According to ωB97M-V//r²SCAN+rVV10, the reaction O-H* + BCl3 → O-BCl2* + HCl on amorphous SiO2 with 4.1 OH per nm² (1.45 nm² cell) (remark: not checked against measurements; one patch of a glass that a learned potential made; the slab has a lower form) has a ΔE_rxn (separated reactants → adsorbed products) of -0.85 eV, a ΔE, separated reactants → separated products of -0.54 eV and a ΔE_des (gaseous product) of 0.32 eV.
At the r²SCAN+rVV10//rev-vdW-DF2 level, the elementary step cyclo[C(CH₂CH₃)CH₂CH₂CHCHCH]* → cyclo[C(CH₂CH₃)CH₂CHCHCHCH]* + H* on the Ru(10-15) surface (remark: not checked against measurements) shows a reaction energy relative to isolated adsorbed species, without coadsorbate interactions of -0.53 eV.
At the optB88-vdW//rev-vdW-DF2 level, the reaction CH3C(N)CH2O* → CH3C(N)CHO* + H* on Cu(111) (remark: not checked against measurements) shows a reaction energy relative to isolated adsorbed species, without coadsorbate interactions of 0.19 eV.
At the r²SCAN+rVV10//rev-vdW-DF2 level, the conversion of adsorbed Rh(CH₃)F₅ and adsorbed hydrogen into adsorbed RhF₅ and adsorbed CH₄ on Al/Rh-terminated RhAl(110) (remark: this method puts whole depositions too far uphill) shows a reaction energy relative to isolated adsorbed species, without coadsorbate interactions of -1.48 eV.